KAg₃TeSe in P1̄, No. 2 by r2SCAN+rVV10 → shear elastic modulus 10 GPa, tensile modulus 27 GPa
Heusler Cu2HfAl in Fm-3m by r2SCAN meta-GGA → shear elastic modulus 59 GPa, tensile modulus 157 GPa